Simulation summary

PET-OMat-S (machine-learned potential) run on K3NaAu8 [P3m1] finished: ΔEf = -0.34 eV per atom
GGA-PBEsol run on orthorhombic BC2N [P2221, No. 17], (010) biaxial strain, ε = -1.6% finished: V/N = 5.7 Å3/atom
SevenNet-0 (machine-learned potential) run on rhombohedral MnTi2SnO6 [R3, No. 146] finished: V/N = 12.2 Å3/atom
PET-OMat-S (machine-learned potential) run on monoclinic MnNiB2P2 [Pm, No. 6] finished: V/N = 10.7 Å3/atom
RPBE run on rhombohedral ScBN2 [R3m, No. 160], same cell size and shape as InBN2 finished: calculated electronic band gap = 2.54 eV
GGA-PBE run on cubic titanium orthosilicate [F-43m, No. 216] (remark: doubtful) finished: reciprocal of the direction-averaged inverse hole effective mass = 1.673 m_e
LDA run on GeSiO4 [C2221], -1% biaxial strain in the (010) plane finished: energy relative to the unstrained structure = 0.409 meV atom⁻¹, mean in-plane normal stress in the tension-positive convention = -0.491 GPa
r²SCAN run on orthorhombic MnFePt2 [Pmmm, No. 47] (remark: not the ground state) finished: net spin moment = 2.02 μB per atom
GGA-PBE run on trigonal Cs2AgCrCl6 [P-3m1, No. 164], uniaxial strain ε = -1% along [11-20] finished: average Poisson strain = 0.193 %
r2SCAN+rVV10 run on demicheleite-(Br) (bismuth thiobromide) [Pnma, No. 62], uniaxial strain ε = +1.2% along [010] finished: conduction-band effective mass = 0.42 m_e
PBEsol+D3 run on lithium formate monohydrate (LiCH3O3), (001) biaxial strain, ε = -1.5% finished: calculated electronic band gap = 5.13 eV
GGA-PBEsol run on Si3CO8 [C2] finished: V/N = 11.7 Å3/atom
GGA-PBEsol run on TaNbC [P3m1], +0.75% biaxial strain in the (0001) plane finished: electronic density of states near the Fermi level (within about 0.2 eV) = 0.316 states/eV per atom, energy relative to the unstrained structure = 2.498 meV atom⁻¹, mean in-plane normal stress in the tension-positive convention = 3.974 GPa
GGA-PBE run on trigonal Ga2BAs3 [P3m1, No. 156] finished: V/N = 20.4 Å3/atom
PBE0@PBE run on ZnWO4 [P2/c], +1% biaxial strain in the (100) plane finished: calculated electronic band gap = 5.33 eV
GGA-PBEsol run on HfWTi2O8 [P-4m2], +1% biaxial strain in the (110) plane finished: largest atomic spin magnetic moment = 0.492 Bohr magnetons
PET-OMat-S (machine-learned potential) run on tetragonal CuGeSeTe [P4/mmm, No. 123] finished: V/N = 21.6 Å3/atom
vdW-DF2 run on monoclinic HfGe2SiO8 [Pm, No. 6] finished: ΔEf = -2.36 eV per atom
GGA-PBEsol run on CsTlP2S6 [Imm2] finished: calculated lowest direct band-gap energy E_dir = 1.611 eV
GGA-PBEsol run on In4Ga3PAs6 [R3m], -1% uniaxial strain along [0001] finished: energy relative to the unstrained structure = 0.841 meV atom⁻¹, uniaxial stress (tension positive) = -1.043 GPa
PBE+D3 run on trigonal Ga5Al3Se8 [P3m1, No. 156], (0001) biaxial strain, ε = +1% (remark: doubtful) finished: conduction-band effective mass = 0.46 m_e
r²SCAN run on tetragonal La3Si2 [P4/mbm, No. 127] finished: electronic density of states near the Fermi level (within about 0.2 eV) = 1.012 states/eV per atom
PBE+D3(BJ) run on orthorhombic diantimony triselenide [Pnma, No. 62], uniaxial strain ε = +0.75% along [010] (remark: doubtful) finished: conduction-band effective mass = 0.18 m_e; vs experiment: unstrained Sb2Se3 (Pnma): electron mass 2.2 m_e
rev-vdW-DF2 run on GeBiGaTe4, two-dimensional crystal finished: electronic density of states near the Fermi level (within about 0.2 eV) = 0.360 states/eV per atom
MACE-MPA-0 (machine-learned potential) run on Sr2SBr2 [Ibam] finished: ΔEf = -2.13 eV per atom
AM05 run on orthorhombic Ni3Sb [Pmmn, No. 59] finished: electronic density of states near the Fermi level (within about 0.2 eV) = 0.722 states/eV per atom
GFN1-xTB (tight binding) run on hexagonal SiGe [P63/mmc, No. 194] finished: V/N = 18.6 Å3/atom
GGA-PBE run on rhombohedral Li7TaO6 [R3, No. 146], uniaxial strain ε = -0.75% along [1-100] finished: reciprocal of the direction-averaged inverse hole effective mass = 1.162 m_e
PBE+D3(BJ) run on trigonal InGaSSe [P3m1, No. 156], (0001) biaxial strain, ε = +1.5% finished: reciprocal of the direction-averaged inverse hole effective mass = 0.185 m_e, energy relative to the unstrained structure = 3.080 meV atom⁻¹, mean in-plane normal stress in the tension-positive convention = 1.389 GPa
HSE06@PBE run on In6Se5S, two-dimensional crystal, ε_biax = -2.4% in plane finished: calculated electronic band gap = 2.89 eV
GGA-PBEsol run on trigonal Rb2ZnCuCl6 [P-3m1, No. 164] finished: calculated electronic band gap = 0.00 eV
GGA-PBEsol run on rhombohedral Al8C3N4 [R-3m, No. 166], under 10 GPa finished: ΔV/V0 = -4.970 %